HfNb2V3N6 in P3m1, +2% axial strain in the [11-20] direction / DFT (PBE) / unit-cell parameter a: 2.922 Å / unit cell dimension c: 15.98 Å / density: 8.341 g/cc / mean nearest-neighbour distance: 2.127 Å / minimum first-shell distance around Hf: 2.213 Å / longest center-to-vertex distance in the Hf coordination polyhedron: 2.245 Å
hexagonal CuSe, P63/mmc starting geometry / DFT (PBE) / unit-cell parameter a: 4.039 Å / unit cell dimension c: 17.57 Å / density: 5.720 g/cc / mean nearest-neighbour distance: 2.396 Å / d_min(Cu–any atom): 2.332 Å [measured: a = 3.94, c = 17.25 Å (covellite type (B18)), density = 6.122 g/cm³ (klockmannite, 298 K, X-ray density)]
AgCu2Sn in R3m, at 4 GPa / DFT (r2SCAN) / unit-cell parameter a: 4.412 Å / unit cell dimension c: 21.75 Å / density: 9.609 g/cc / mean nearest-neighbour distance: 2.601 Å / minimum first-shell distance around Cu: 2.552 Å / longest center-to-vertex distance in the Cu coordination polyhedron: 3.211 Å
ordered PbS0.5Se0.5 in Pmm2, -0.5% axial strain in the [010] direction / DFT (PBE) / unit-cell parameter a: 4.325 Å / lattice parameter b: 6.083 Å / unit cell dimension c: 4.359 Å / density: 7.608 g/cc / mean nearest-neighbour distance: 2.981 Å / minimum first-shell distance around S: 2.924 Å